Simulation summary

orthorhombic MgVO3 (Cmcm, No. 63), substitutional Ga impurity at the vanadium site, 1 of 6 replaced | r2SCAN meta-GGA | ΔE_sub: 3.1 eV
monoclinic In5Ga2P5As2 (Cm, No. 8), substitutional Ge impurity at the Ga site (next to 4 P), 1 of 6 replaced | r2SCAN meta-GGA (remark: doubtful) | ΔE_sub: 1.4 eV
tetragonal Ge9Si (I-4, No. 82), substitutional Sn impurity at the Si site, 1 of 4 replaced | PET-OMAD-S (machine-learned potential) | ΔE_sub: 0.2 eV
tetragonal NbRuCu (I4mm, No. 107), substitutional Hf impurity at the Nb site, 1 of 9 replaced | DFT (PBEsol) | ΔE_sub: -0.7 eV
hexagonal Ba3Ga5 (P6_3/mmc, No. 194), substitutional Y impurity at the Ba site (18-fold site), 1 of 12 replaced | r2SCAN meta-GGA | ΔE_sub: 1.2 eV
tetragonal NiAg8 (I4/mmm, No. 139), substitutional Pd impurity at the Ag site (next to 10 Ag and 2 Ni), 1 of 24 replaced | PET-OMAD-S (machine-learned potential) | ΔE_sub: -0.2 eV
trigonal TaSi2 (P3_112, No. 151), substitutional Mg impurity at the Ta site, 1 of 9 replaced | PET-OMAD-S (machine-learned potential) | ΔE_sub: 2.8 eV
rhombohedral Al6Ge5 (R-3c, No. 167), substitutional Sb impurity at the Ge site (6-fold site), 1 of 30 replaced | MACE-MPA-0 (machine-learned potential) | ΔE_sub: 0.0 eV
monoclinic WSi7C8 (Pm, No. 6), substitutional Ge impurity at the C site (site 2 of 8), 1 of 16 replaced | HSE06 hybrid DFT (remark: doubtful: it includes the strain energy of another functional's geometry) | ΔE_sub: 4.4 eV
trigonal Ag2IrF6 (P-31m, No. 162), substitutional Hg impurity at the Ag site, 1 of 6 replaced | N12 (remark: doubtful: it includes the strain energy of another functional's geometry) | ΔE_sub: 0.1 eV
ThSi2-type YSi2 (I4_1/amd, No. 141), substitutional Rh impurity at the Si site, 1 of 20 replaced | SCAN+rVV10 (remark: doubtful: it includes the strain energy of another functional's geometry) | ΔE_sub: -3.4 eV
cubic TiMoMn4 (F-43m, No. 216), substitutional Ag impurity at the Ti site, 1 of 4 replaced | SCAN (remark: doubtful: it includes the strain energy of another functional's geometry) | ΔE_sub: 1.9 eV
beta-K2SO4-type Ba2SiO4, substitutional Lu impurity at the Ba site (7-fold site), 1 of 8 replaced | HSE06 hybrid DFT (remark: doubtful: it includes the strain energy of another functional's geometry) | ΔE_sub: 2.1 eV
triclinic In6GaP7 (P1, No. 1), substitutional S impurity at the P site (site 2 of 4), 1 of 14 replaced | mBEEF (remark: doubtful: it includes the strain energy of another functional's geometry) | ΔE_sub: 0.4 eV
tetragonal TaRuPt2 (P4/mmm, No. 123), substitutional W impurity at the Ta site, 1 of 8 replaced | MACE-MPA-0 (machine-learned potential) | ΔE_sub: 1.8 eV
Mg2Pd3Sn2 (R3m), Cd substituting for Pd (site 2 of 3), 1 in 12 | r2SCAN meta-GGA (remark: doubtful) | ΔE_sub: 1.9 eV
tetragonal Zr2FePd9 (P4/mmm, No. 123), substitutional vanadium impurity at the Zr site, 1 of 4 replaced | PET-OMat-S (machine-learned potential) | ΔE_sub: 2.4 eV
triclinic PtSi3As2 (P1, No. 1), substitutional Au impurity at the Pt site (site 2 of 2), 1 of 6 replaced | r2SCAN+SOC (remark: doubtful: it includes the strain energy of another functional's geometry) | ΔE_sub: 2.2 eV
cubic BaSnO3, substitutional Hf impurity at the Sn site, 1 of 8 replaced | mBEEF (remark: doubtful: it includes the strain energy of another functional's geometry) | ΔE_sub: -6.4 eV
orthorhombic Ca2PtAu (Amm2, No. 38), substitutional Ni impurity at the Pt site, 1 of 6 replaced | r2SCAN meta-GGA | ΔE_sub: 2.0 eV
Cu2InGaTe4 (I-42m), Ge substituting for Ga, 1 in 4 | HSE06 hybrid DFT (remark: doubtful: it includes the strain energy of another functional's geometry) | ΔE_sub: 1.6 eV
trigonal AuAl (P-31m, No. 162), substitutional Sn impurity at the Al site, 1 of 18 replaced | MACE-MPA-0 (machine-learned potential) | ΔE_sub: 0.5 eV
tetragonal RhPt6Au (P4/mmm, No. 123), substitutional Zn impurity at the Au site, 1 of 4 replaced | MACE-MPA-0 (machine-learned potential) | ΔE_sub: -1.6 eV
monoclinic In3Ga2Al3As8 (Cm, No. 8), substitutional Zn impurity at the Ga site (site 1 of 2), 1 of 6 replaced | r2SCAN meta-GGA | ΔE_sub: 0.8 eV
rocksalt InAs, substitutional Ni impurity at the In site, 1 of 16 replaced | r2SCAN+rVV10 (remark: doubtful) | ΔE_sub: 0.5 eV
Ti2GaC MAX phase (P6_3/mmc, No. 194), substitutional Bi impurity at the Ti site, 1 of 16 replaced | r2SCAN+SOC (remark: doubtful: it includes the strain energy of another functional's geometry) | ΔE_sub: 5.7 eV
In2BAs3 (P3m1), Cd substituting for In (site 4 of 4), 1 in 16 | DFT (PBEsol) (remark: doubtful) | ΔE_sub: 0.3 eV
tetragonal Y2VPO8 (I-4m2, No. 119), substitutional Ge impurity at the P site, 1 of 4 replaced | DFT (PBEsol) | ΔE_sub: 5.2 eV
tetragonal CdHg3Se4 (I-42m, No. 121), substitutional As impurity at the Se site, 1 of 16 replaced | r2SCAN meta-GGA | ΔE_sub: 1.4 eV
rhombohedral SrBi2O4 (R-3m, No. 166), substitutional Pb impurity at the Bi site, 1 of 8 replaced | r2SCAN+rVV10 | ΔE_sub: 1.2 eV
cubic TiFe2Ir (F-43m, No. 216), substitutional Au impurity at the Ir site, 1 of 8 replaced | r2SCAN meta-GGA (remark: doubtful) | ΔE_sub: 1.5 eV
orthorhombic SnGe5Si8 (Imm2, No. 44), substitutional P impurity at the Ge site (site 3 of 5), 1 of 10 replaced | DFT-LDA (remark: doubtful: it includes the strain energy of another functional's geometry) | ΔE_sub: 0.4 eV